Simulation summary

When LaLuTaNbO8 (space group P2) is calculated with r²SCAN, the shortest distance from Nb to its first shell of neighbours is 1.862 Å and the longest distance from Nb to its first shell of neighbours is 1.964 Å.
When NbWGeSi3 (space group Cm, no. 8) is calculated with r²SCAN, the shortest distance from Nb to its first shell of neighbours is 2.675 Å and the longest distance from Nb to its first shell of neighbours is 2.721 Å.